Task: estimate the r2SCAN+rVV10 result for Fe3(OH)Cl5 (P31m, No. 157).
Answer: theoretical E_g (direct) 1.00 eV

Q: What does r2SCAN+rVV10 give for EuAc2O4Cl (P4/mmm, No. 123)?
A: The theoretical E_g (direct) is 0.96 eV.

Q: What does HSE06 give for Ac3NS3 (C2/m, No. 12)?
A: The theoretical E_g (direct) is 2.70 eV.

Task: estimate the r2SCANh result for NaInTe2 (I4/mcm).
Answer: theoretical E_g (direct) 1.70 eV and volumetric mass density 5.14 g/cm³

Task: estimate the r2SCANh result for LiAlO2 (I-42d).
Answer: theoretical E_g (direct) 7.06 eV, volumetric mass density 2.74 g/cm³ and energy above the lowest-energy combination of other phases 35 meV per atom
Measurements on LiAlO2 (phase not stated) find a density of 2.55 g/cm³.

Task: estimate the r2SCAN+rVV10 result for TiClF3 (C2/m, No. 12).
Answer: theoretical E_g (direct) 2.93 eV

Q: What does r2SCAN give for AuVS2 (P63/mmc)?
A: The theoretical E_g (direct) is 0.41 eV.

Q: What does r2SCAN+rVV10 give for CsLaYCl7 (Cmcm, No. 63)?
A: The theoretical E_g (direct) is 4.22 eV.